Q: What does r2SCAN+rVV10 give for the reaction O-H* + Ti(OMe)4 → O-Ti(OMe)3* + MeOH (first ligand exchange) on (101)-oriented alpha-cristobalite SiO2 with a silanol number of 4.9 OH/nm2 (all single silanols) (1.63 nm² cell)?
A: The ZPE contribution to E_a (from the adsorbed state) is -0.05 eV, the ZPE(TS) − ZPE(separated reactants) is -0.03 eV, the ZPE contribution to the adsorption energy of the intact reactant is 0.02 eV and the reaction zero-point energy change ΔZPE (infinitely separated reactants to infinitely separated products) is -0.02 eV.